{"compound": "LaYCu2Si2", "space_group": "P-3m1, No. 164", "method": "GGA-PBEsol", "formation energy from the elements [eV/atom]": -0.68}
{"compound": "Ni2CuTe6", "space_group": "C2/m, No. 12", "method": "r²SCAN+rVV10", "remark": "doubtful: it includes the strain energy of another functional's geometry", "formation energy from the elements [eV/atom]": -0.16}